Calculated properties

Au3Ag3Ga (P63/m)
functional: r2SCAN
remark: doubtful: it includes the strain energy of another functional's geometry
formation energy: 0.0 eV/atom

BiNO4 (Aem2)
functional: LDA
remark: doubtful: it includes the strain energy of another functional's geometry
formation energy: -0.9 eV/atom

Sr3SSe2 (Immm)
functional: PBEsol
formation energy: -2.1 eV/atom

ZnSnF6 (R-3)
functional: r2SCAN
formation energy: -2.7 eV/atom